Calculated properties

1. Ge4S2SeTe [I-4m2], under an applied pressure of 1.5 GPa: DFT-r2SCAN a-axis lattice constant 5.591 Å, c 11.08 Å, crystallographic density Dx 5.380 g/cm3, mean nearest-neighbour (NN) spacing 2.688 Å, average nearest-neighbor distance at the 6-coordinate Ge site 2.789 Å
2. TaBiSrBaO6 [Cm]: DFT-HSE06 theoretical band-gap energy 3.6 eV
3. Hf4CN [Cmmm]: DFT-PBEsol mean atomic volume 16 Å3/atom
4. Ag5Ti [P-62m]: PET-OMAD-S (machine-learned potential) elastic stiffness coefficient c44 34.79 GPa, Hill-averaged Poisson ratio 0.339, longitudinal acoustic velocity (polycrystalline average) 4.277 km/s, transverse elastic wave velocity in the polycrystal 2.110 km/s, ΘD (elastic) 277.2 K
5. AuGeTe4 [C2/m]: rev-vdW-DF2 (remark: without LO-TO splitting) top zone-centre optical mode 149 cm⁻¹
6. GaZn2La3 [P4/mmm]: DFT-PBEsol mean atomic volume 25 Å3/atom
7. K2GeClBr3 [Immm]: MACE-MPA-0 (machine-learned potential) (remark: without LO-TO splitting) top zone-centre optical mode 127 cm⁻¹
8. SbGa3N2As2 [P3m1]: DFT-PBEsol mean atomic volume 17 Å3/atom
9. Al2Cd3Se6 [R3]: DFT-HSE06 theoretical band-gap energy 2.4 eV
10. ordered Na2Se0.75S0.25 [Pm-3m]: PET-OMAD-S (machine-learned potential) formation energy per atom -1.0 eV/atom
11. RhIrRuW [F222]: DFT-PBEsol density of electronic states g(E) within roughly 0.4 eV on either side of the Fermi level 0.779 states/eV per atom, maximum zone-centre phonon frequency ω_max of the modelled cell 231.4 cm⁻¹
12. germanium(II) sulfide [P3m1], biaxially strained by -1% in the (0001) plane: DFT (LDA) (remark: doubtful: it relaxed to a cell whose proportions differ from the given one's by over 8%) strain energy per atom 1.523 meV atom⁻¹, mean biaxial stress (tension positive) -1.179 GPa